DFT results

Q: What does r2SCAN meta-GGA give for TaN in P-6m2 (WC-type structure, in tension along [2-1-13], other stresses relaxed)?
A: The bond distance r_Ta–N (bond with the largest elongation, ε_tensile = 12.5%) is 2.471 Å.